r²SCAN with HSE06 band edges predicts that Li on Zn's site in Zn2Si2AsP3 (C2) has an ε(0/−) − Ev of 0.04 eV and an Ec − ε(0/−) of 1.86 eV.
HSE06 predicts that the V_N–Be_Al center in aluminum nitride (AlN) (remark: at or just beyond a band edge in HSE06) has an ε(−/2−) − Ev of 5.64 eV and an Ec − ε(−/2−) of -0.04 eV.
HSE06 gives the C_S defect in 2H-tungsten disulfide (P6_3/mmc) an ε(0/−) − Ev of 0.53 eV, an Ec − ε(0/−) of 0.98 eV, an ε(−/2−) − Ev of 1.42 eV and an Ec − ε(−/2−) of 0.08 eV.
DD-RSH-CAM predicts that the Li_Sr defect in strontium niobium oxide Sr4Nb2O9 (P6_3/m) (Wyckoff 4f, x = 1/3, y = 2/3, z = 0.14) has an ε(+/−) − Ev of 2.44 eV and an Ec − ε(+/−) of 4.69 eV.